DFT results

| crystal | space group | case | theory | remark | result |
|---|---|---|---|---|---|
| amorphous In-Zn oxide (In:Zn = 1:1) | - | O atom (of a hydroxyl; neighbours Zn at 2.03 Å (which has 4 O), In at 2.22 Å (6 O), In at 2.41 Å (5 O); H at 0.980 Å; 0.98 Å from the defect) at interstitial H (charge +1; as a hydroxyl; nearest metals In at 2.4 Å, Zn at 2.4 Å, In at 2.7 Å, Zn at 2.7 Å and In at 2.7 Å), 1 eV broadening, energy scale calibrated to ZnO's measured peak | r²SCAN with half a core hole | not checked against measurements; a learned potential made the glass | O K-edge absorption cross section at the 1st of 2 peaks 0.97 Mb; O K-edge XAS peak cross-section (peak 2 of 2) 1.08 Mb |
| cyclo[C(CH2O)CHCHCHCH]* → cyclo[C(CH2)CHCHCHCH]* + O* on Pt(111) | - | - | harmonic transition-state theory on r²SCAN+rVV10//rev-vdW-DF2 | the same calculation in rev-vdW-DF2 missed its lab check on barriers | 200 °C forward rate constant, log10(k/s⁻¹) 3.2; 300 °C forward rate constant, log10(k/s⁻¹) 5.0; 400 °C forward rate constant, log10(k/s⁻¹) 6.3; log10 k_b (s⁻¹ per site, unit coverages) at 300 °C -0.8 |
| gas-phase dissociative ionization e⁻ + SeCl(OSiMe3) → Se(OSiMe3)⁺ + Cl + 2 e⁻ | - | - | r²SCAN-D4//ωB97X-D3(BJ) | not checked against measurements | 0 K thermochemical limit for the reaction 10.61 eV |
| self-trapped holes (a peroxide at charge +2) in amorphous Ga-Zn oxide (Ga:Zn = 5:1) | - | E_F at the CBM, relative to the defect-free film | HSE06 (relaxed in HSE06) | a learned potential made the glass; not checked against measurements, and a related check on crystals missed | site-to-site standard deviation of the formation energy with E_F at the valence band maximum, q = +2 0.23 eV; site-to-site standard deviation of the formation energy with E_F at the valence band maximum, q = +1 0.29 eV |
| one Ta atom on free-standing single-layer trigonal-prismatic (1H) MoS2 with one top-face S vacancy, at 6% biaxial tensile strain | - | - | rev-vdW-DF2 on r²SCAN+rVV10 geometries | not checked against measurements | penetration barrier from above, relative to the landing site 1.28 eV; activation energy for passing through the sheet from below, starting from the landing site 1.28 eV |
| adsorbed CH3CCH2 → adsorbed CH2CCH2 + adsorbed H on η2-CuAl(001) with Al/Cu termination, lattice axes labelled so that b < c < a | - | - | rev-vdW-DF2 | not checked against measurements | reaction energy at infinite separation of the adsorbed species -0.35 eV |
| one F atom on a suspended h-BN monolayer with a six-atom vacancy formed by removing one ring | - | - | HSE06-D3(BJ) on r²SCAN+rVV10 geometries | r2SCAN+rVV10 missed the one such barrier measured; the top is no saddle, but the path's highest minimum; only between two bound sites, not for getting free; leaving the opening costs more; partly strain, at r2SCAN+rVV10's lattice constant | sheet-crossing barrier E_b referenced to the landing site 0.00 eV |
| Mo2C (dimolybdenum carbide) | No. 60 | O interstitial defect, other low-energy O position, 4 Mo + 3 C coordination, distance to nearest ideal Mo site 1.54 Å | DFT (r2SCAN) | - | minimum O-Mo distance 1.94 Å; minimum O-C distance 2.30 Å |